Mo on the Cu site at the (101)[010] symmetric tilt grain boundary of θ-CuAl₂, solute concentration per unit boundary area: 4.34 nm⁻²
functional: LAK + Landauer transport
remark: the same calculation in r2SCAN missed its lab check on pure metals' clean boundaries; a lower structure of the clean boundary exists; the solute changed the boundary's structure; may not be converged
specific resistance added to the clean boundary's: 2.04 fΩ m²
specific resistance: 2.72 fΩ m²
mean electron reflection probability: 72.2 %
Landauer conductance per area: 0.2657 ×10¹⁵ S/m²

beta-Si₃N₄ (P6₃/m), V_{N}–P_{Si} complex, charge -3, spin 1/2, on the N site with 3 Si at a mean 1.74 Å, about Cs symmetry, nucleus: Si with 4 N at 1.63 to 1.78 Å, 4.07 Å from the atom with the most spin
functional: DD-PBE0 on HSE06 geometries
remark: its atoms moved far from the named sites; the isotropic part lacks core polarization
isotropic ²⁹Si hyperfine coupling a: -23.8 MHz
axial ²⁹Si hyperfine coupling b (A∥ = a + 2b): -2.43 MHz

bare W(110) slab, reaction Ru(acac)2(CO)2 → Ru(acac)(CO)2* + acac* (Ru(acac)2(CO)2 = bis(acetylacetonato)dicarbonylruthenium), in-plane cell area 1.48 nm²
functional: r2SCAN+rVV10
remark: crowded by its periodic images; the saddle covers only part of the step
Ru-O distance at the transition state (a bond that the reaction breaks, shorter of two): 2.33 Å
Ru-O distance at the transition state (a bond that the reaction breaks, longer of two): 2.50 Å
lower bound on the transition state's imaginary frequency: 41 cm-1
zero-point correction to the transition-state energy (relative to the separated reactants): -0.26 eV

AlMe3 on the 2×1-reconstructed Si(100) surface, H-terminated with one H on each dimer atom, associative (non-dissociative) adsorption at 0.85 nm⁻²
functional: r2SCAN+rVV10
remark: not checked against measurements; counts from the monomer, though the vapour can be largely dimers
adsorption energy (negative if bound): -0.51 eV

amorphous HfO₂ with 6.7 OH per 100 Å² of surface, reaction O-H* + HfCp(NMe2)3 → O-Hf(C5H5)(NMe2)2* + HNMe2 (HfCp(NMe2)3 = (cyclopentadienyl)tris(dimethylamido)hafnium), in-plane cell area 1.19 nm²
functional: HSE06-D3(BJ)//r2SCAN+rVV10
remark: not checked against measurements; one patch of a glass that a learned potential made
reaction energy (from the separated reactants to the adsorbed products): -2.47 eV
reaction energy (from the separated reactants to the separated products): -1.87 eV
reaction energy (from the separated reactants to the separated products, with the surface annealed): -2.09 eV
desorption energy of the gaseous product: 0.60 eV

rhombohedral Ni₃Se₂, geometry optimized at the r²SCAN level
functional: HSE06 + Boltzmann transport with a constant mean free path
remark: not checked against measurements
transverse orbital magnetoresistance Δρ/ρ (averaged over three axes, with field times mean free path at 100 T nm): 0.45 %
transverse orbital magnetoresistance Δρ/ρ (averaged over three axes, with field times mean free path at 1000 T nm): 17 %
longitudinal orbital magnetoresistance Δρ/ρ (averaged over three axes, with field times mean free path at 100 T nm): 0.15 %
longitudinal orbital magnetoresistance Δρ/ρ (averaged over three axes, with field times mean free path at 1000 T nm): 6.8 %

non-crystalline InGaZnO₄, Ga atom (bonded to 4 O at 1.80 to 1.92 Å), non-defective cell, melt-quench realization 1
functional: r2SCAN with semicore states
remark: such values missed their lab check; a learned potential made the glass
quadrupole coupling C_Q of ⁷¹Ga: 14.0 MHz

PCl₃ on a (2×2)-O overlayer at hcp hollows on Ru(0001), θ_O = 1/4 ML, associative (non-dissociative) adsorption at 0.99 nm⁻²
functional: r2SCAN+rVV10
remark: at best metastable, as a reacted form is lower in r2SCAN+rVV10
deformation energy of the surface: 0.16 eV
deformation energy of the adsorbate: 0.01 eV
interaction energy of the deformed adsorbate and surface: -2.27 eV
nonlocal dispersion term of the adsorption energy: -0.55 eV
zero-point energy change on adsorption: 0.03 eV
highest harmonic wavenumber of the adsorbate: 481 cm-1